Simulation summary

ScTi4N5 [No. 87]; DFT (r2SCAN); incompressibility 278 GPa
CsRbAl6Ge2Sb4 [No. 6], temperature: 300; DFT (r2SCAN); phonon thermal conductivity along the c axis at 300 K from r2SCAN Boltzmann transport calculations 1.04 W/(m K)
ordered W0.5Mo0.5O3 [No. 2]; r²SCAN+U; theoretical density 5.79 g/cm^3; formation energy with respect to competing phases 9 meV per atom
ordered OsTe0.75Se1.25 [No. 6]; r²SCAN+rVV10; theoretical density 10.58 g/cm^3; formation energy with respect to competing phases 46 meV per atom; E_coh per atom 4.81 eV per atom
Sn3As3P [No. 199], temperature: 300; Boltzmann equation in PET-MAD, on a structure that the potential relaxed and DFT didn't; wave-like tunneling fraction of κL at 300 K from the Boltzmann transport equation with a machine learning potential 2.00 %; relative weight of the four-phonon channel in the scattering of phonons that carry heat, from MLIP-based Boltzmann transport at 300 K 10.0 %; mean free path above which phonons carry half of the heat at 300 K (Boltzmann transport, machine-learned potential) 177.6 nm; BTE-calculated a-axis lattice thermal conductivity κL at T = 300 K using a machine learning potential (MLP) 7.24 W/(m K); lattice thermal conductivity along the b axis at 300 K from the Boltzmann transport equation with a machine-learning potential 7.24 W/(m K); c-axis phonon thermal conductivity κph at T = 300 K (Boltzmann transport equation, MLFF) 7.24 W/(m K)
Cu2SiO4 [P42/mcm]; r²SCAN+U; heat of formation -1.70 eV per atom
PbLa3TbSi3O13 [No. 173]; DFT (r2SCAN); theoretical density 6.15 g/cm^3; formation energy with respect to competing phases 2 meV per atom
ThNi2Si2 [No. 139], (102) face, spin-restricted; DFT (r2SCAN); WF 4.22 eV